Calculated properties

| compound | system | theory | remark | transition-state energy relative to the separated reactants [eV] | activation barrier from the adsorbed state [eV] |
|---|---|---|---|---|---|
| amorphous HfO2 film surface with an areal OH density of 6.7/nm² | reaction [I]* + Hf(NMe2)4 → NMe2* + [I]Hf(NMe2)3 (Hf(NMe2)4 = tetrakis(dimethylamido)hafnium) at a full inhibitor layer of iodoethane (bound by EtI → C2H5* + I*; 1.7 per nm²), less one molecule per cell,, 1.19 nm² cell | HSE06-D3(BJ)//r²SCAN+rVV10 | not checked against measurements; from a constrained structure, not a true saddle; one patch of a glass that a learned potential made; the constraint may raise the top | -0.33 | 1.40 |